Computed values

| crystal | symmetry | system | method | remark | surface energy per unit area [J/m^2] |
|---|---|---|---|---|---|
| AuSn$_{5}$P$_{4}$ | I4/mmm | (001) slab, 13.8 Å slab | hybrid DFT (HSE06) | doubtful: it includes the strain energy of another functional's geometry | 0.37 |
| Ti3Ir2NiGa3 | P-62m | (10-10) surface, 18.4 Å film | MACE-MPA-0 (machine-learned potential) | - | 2.12 |
| RbAlPH | P6$_{3}$mc | (11$\bar{2}$0) slab, 4.0 Å slab | PET-OMat-S (machine-learned potential) | - | 0.35 |
| UCdO$_{4}$ | Cmmm | (010) slab, 10.6 Å slab | DFT-PBEsol | - | 0.32 |
| Hf$_{5}$Ru$_{4}$Ni | P4/mmm | (110) slab, 6.8 Å slab | r2SCAN+rVV10 | - | 2.59 |
| Ti$_{3}$Sb | I4/mcm | (100) slab, 10.4 Å slab | DFT-PBEsol | - | 1.59 |
| Ta$_{10}$W | C2/m | (100) slab, 17.5 Å slab | HSE12s | doubtful: it includes the strain energy of another functional's geometry | 2.93 |
| HfAu$_{2}$Zn | Fm$\bar{3}$m | (110) slab, 6.9 Å slab | hybrid DFT (HSE06) | doubtful: it includes the strain energy of another functional's geometry | 1.43 |